Simulation summary

cubic VCu3 (No. 221), on the lattice of VIr3 by PBEsol (remark: without LO-TO splitting) => highest phonon wavenumber at q = 0 (without LO–TO splitting) 209 cm-1